Simulation summary

With r2SCAN meta-GGA, we obtain for LaLu₅Mg₄Ga₂HfGe₃O₂₄ in C2 a density of 7.08 g/cm³ and a cohesive energy of 6.12 eV/atom.
Calculations on Mg₁₁As₄Se₅ in I-4m2 with r2SCAN meta-GGA yield a density of 3.19 g/cm³, an energy above competing phases of 34 meV/atom and a cohesive energy of 3.25 eV/atom.
Calculations on Cu₂SiS₃ in Cmc2₁ with r2SCAN meta-GGA yield a density of 3.99 g/cm³, an energy above competing phases of 8 meV/atom and a cohesive energy of 4.09 eV/atom. Experiment gives it a density of 3.81 g/cm³ (high-temperature form).
With r2SCAN meta-GGA, we obtain for Ba₃CaCu₅Ag in P2₁/m a density of 5.45 g/cm³, a cohesive energy of 3.09 eV/atom and a states at Fermi level of 0.519 per eV per atom.